When the protolysis of Hf(N(CH3)2)4 by CH3OH in the gas phase, giving Hf(N(CH3)2)3(CH3O) and HN(CH3)2 is calculated with ωB97X-D3(BJ), the Hf-N distance (reacting bond in the first reactant) is 2.05 Å, the Hf-N Mayer bond order (reacting bond in the first reactant) is 1.04, the Hirshfeld charge on the Hf in the first reactant is 0.70 e, the H-O distance (reacting bond in the second reactant) is 0.96 Å and the H-O Mayer bond order (reacting bond in the second reactant) is 0.98.

When an intermediate of the gas-phase silylation Hf(N(CH3)2)4 + SiHCl3 → Hf(N(CH3)2)3(SiCl3) + HN(CH3)2 (singlet, whose only reacting bonds are the old Hf-N and the new H-N, off the path) is calculated with ωB97X-D3(BJ), the Hf-N distance (bond that the reaction breaks) is 2.43 Å, the Hf-N Mayer bond order (bond that the reaction breaks) is 0.36, the H-Si distance (bond that the reaction breaks) is 3.00 Å, the H-Si Mayer bond order (bond that the reaction breaks) is 0.00, the Hf-Si distance (bond that the reaction forms) is 3.80 Å and the Hf-Si Mayer bond order (bond that the reaction forms) is 0.00.

When the product complex of the gas-phase protonolysis Hf(N(CH3)2)4 + HCOOH → Hf(N(CH3)2)3(HCOO) + HN(CH3)2 (S = 0) is calculated with ωB97X-D3(BJ), the Hf-N distance (bond that the reaction breaks) is 2.49 Å, the Hf-N Mayer bond order (bond that the reaction breaks) is 0.30, the H-O distance (bond that the reaction breaks) is 2.74 Å, the H-O Mayer bond order (bond that the reaction breaks) is 0.00, the Hf-O distance (bond that the reaction forms) is 2.29 Å and the Hf-O Mayer bond order (bond that the reaction forms) is 0.91.